{"compound": "α-cristobalite SiO2(101) with 4.9 single silanols per nm²", "system": "reaction O-InMe(dmp)* + H2O → O-In(OH)(dmp)* + CH4 (co-reactant's ligand exchange; following O-H* + InMe2(dmp) → O-InMe(dmp)* + CH4; the grafted In is bonded to one O of the surface; dmp = 3-dimethylaminopropyl), 1.63 nm² cell", "method": "transition-state theory on r2SCAN+rVV10", "remark": "this method missed its lab check on barriers", "base-10 log of the elementary-step rate constant, in s⁻¹, from the adsorbed initial state at 300 °C": 2.3, "base-10 log of the elementary-step rate constant, in s⁻¹, from the adsorbed initial state at 400 °C": 3.8}